{"compound": "fourfold vacancy beside Ti and Sr in HfO2 at Δμ(O) = −3 eV", "method": "Our DFT code (r²SCAN, Freysoldt)", "adiabatic detrapping energy of the first captured electron [eV]": 1.38, "first-electron lattice relaxation energy E_rel [eV]": 0.974, "U value of the defect [eV]": 0.678}
{"compound": "vacancy on a threefold site of ZrO₂ at a relative chemical potential Δμ(O) of −4 eV", "method": "VASP (PBEsol, Makov-Payne)", "adiabatic detrapping energy of the first captured electron [eV]": 1.06, "first-electron lattice relaxation energy E_rel [eV]": 0.931, "binding energy Eb [eV]": 0.000}
{"compound": "vacancy (CN = 4 site) neighboring Ti and Sr (Y₂O₃ host, Δμ(O) = −2 eV)", "method": "Our DFT code (r²SCAN, Freysoldt)", "adiabatic detrapping energy of the first captured electron [eV]": 1.89, "U value of the defect [eV]": 0.558, "binding energy Eb [eV]": 1.54}